Calculated properties

Q: What does PBE+D3 give for a two-dimensional (2D) nanosheet of Sb2S3 (space group No. 62) (2-layer stack)?
A: The energy of cleavage is 0.49 J m⁻².